DD-PBE0 on HSE06 geometries predicts that Ag substituting for Si (AgSi) in 3C-SiC in F-43m (3C polytype, charge +1, spin 1, about C3v symmetry, nucleus: Si with 4 C at 1.85 to 1.88 Å, 1.85 Å from the atom with the most spin, mean of 6 alike) (remark: the isotropic part lacks core polarization) has an isotropic ²⁹Si hyperfine coupling a of 7.80 MHz and an axial ²⁹Si hyperfine coupling b (A∥ = a + 2b) of -0.39 MHz.
DD-PBE0 on HSE06 geometries gives the Au-Li pair (Au_Si–Li_i) in Si (charge +1, spin 3/2, about C3v symmetry, nucleus: Si with 4 Si at 2.34 to 2.40 Å and 1 Li at 2.45 Å, 4.02 Å from the atom with the most spin, mean of 3 alike) (remark: the ground state is unsure; the isotropic part lacks core polarization) an isotropic ²⁹Si hyperfine coupling a of -1.50 MHz and an axial ²⁹Si hyperfine coupling b (A∥ = a + 2b) of -1.66 MHz.